Re(0001) with a terrace Br density of 1.0 per nm², etch step *ReBr2 + *Br → ReBr3(g) (the Re is an adatom, and takes Br from the terrace), surface area of 1.05 nm² per cell by RPBE//r²SCAN+rVV10 (remark: not checked against measurements; the initial surface has a lower form; the open-shell product is less sure) => reaction energy (to the separated products) 4.67 eV